* an O vacancy near the interface of amorphous Al2O3 on amorphous SiO2, 0.5 Å into the amorphous Al2O3 from interface 2: HSE06 hybrid DFT (remark: one site in one model; includes a wider rearrangement of the stack; a lower structure may be missing; this method missed its lab check) (+2/0) charge transition level above the a-Al2O3 VBM 3.42 eV